DFT results

At the r²SCAN ΔSCF on r²SCAN+rVV10 geometries level, an O atom (bonded to C; one of 3 alike) of intact adsorbed dicobalt hexacarbonyl tert-butylacetylene on bare monoclinic HfO2(-111) (coverage 0.76 per nm²) (remark: not checked against measurements; at best metastable, as a reacted form is lower) shows an initial-state part of the O 1s shift (relative to O bonded to C in gaseous CCTBA) of -0.13 eV. According to r²SCAN ΔSCF on r²SCAN+rVV10 geometries, an O atom (bonded to Mo; accepting an H bond from O; one of 2 alike) of intact adsorbed MoO2Cl2 on hydroxylated MgO(111), with 13.1 bridging OH per nm² (coverage 1.09 per nm²) (remark: its lab check passed, but had no case like this; a bond of the surface opens) has an O 1s initial-state shift vs. the substrate line of 3.20 eV. At the r²SCAN ΔSCF on r²SCAN+rVV10 geometries level, an O atom (bonded to Ru) of intact adsorbed RuO4 on bare GaAs(110) (coverage 0.74 per nm²) (remark: not checked against measurements; partly dissociated, with a bond stretched by over 18%; a bond of the surface opens) shows an O 1s CLS in the initial-state approximation, relative to O bonded to Ru in isolated RuO4 molecules of -0.61 eV. According to r²SCAN ΔSCF on r²SCAN+rVV10 geometries, a surface O atom (bonded to H and 3 La; 0.5 Å above the adsorbate-free surface's top heavy atom) beside reacted EtSH (split into C2H5S (on La) and H (on O)) on bare hexagonal La2O3(0001) (coverage 0.83 per nm²) (remark: its lab check passed, but had no case like this; the substrate's O line converged slowly; other products may be lower) has an O 1s initial-state shift vs. the substrate line of 1.49 eV. At the PBEsol ΔSCF on HSE06 geometries level, an O atom (bonded to 1 Si at 1.59 Å and 1 Hf at 1.99 Å with an angle of 141°; 4.6 Å from the defect's centre; 1.3 Å into the amorphous SiO2 from the interface) at an O vacancy (charge -1; spin moment 1 μB; 0.6 Å into the amorphous SiO2 from the interface) in a stack of m-HfO2(001) on a-SiO2 (remark: atoms' shifts narrowly missed their lab check; one small model of the interface; includes this model's interface dipole) shows an O 1s ΔBE, initial-state part (ref. mean line inside defect-free m-HfO2) of -1.15 eV and a core-hole screening contribution to the O 1s binding energy shift, referenced to the average over interior sites of defect-free m-HfO2 of 0.82 eV. According to r²SCAN ΔSCF on r²SCAN+rVV10 geometries, a surface O atom (bonded to Ga, and to Mo of the adsorbate; 1.0 Å above the adsorbate-free surface's top heavy atom) beside reacted MoF6 (split into F4Mo (on Ga and O) and 2 × F (on Ga)) on bare β-Ga2O3 (010) surface (coverage 0.73 per nm²) (remark: its lab check passed, but had no case like this; the surface is metastable, as it has a lower form; other products may be lower) has an O 1s initial-state shift vs. the substrate line of 2.58 eV. According to r²SCAN ΔSCF on r²SCAN+rVV10 geometries, an O atom (bonded to C; accepting an H bond from O; one of 5 alike) of intact adsorbed dicobalt hexacarbonyl tert-butylacetylene on hydroxylated m-ZrO2(-111) slab with 4.5 bridge-bonded OH per nm² of surface (coverage 0.75 per nm²) (remark: not checked against measurements; at best metastable, as a reacted form is lower) has an initial-state part of the O 1s shift (relative to O bonded to C in gaseous CCTBA) of 0.26 eV. At the r²SCAN ΔSCF on r²SCAN+rVV10 geometries level, an O atom (bonded to Mo) of intact adsorbed MoO2Cl2 on unpassivated diamond (100) 2×1 with symmetric dimers (coverage 0.99 per nm²) (remark: not checked against measurements; partly dissociated, with a bond stretched by over 18%) shows an O 1s CLS in the initial-state approximation, relative to O bonded to Mo in isolated MoO2Cl2 molecules of 0.23 eV.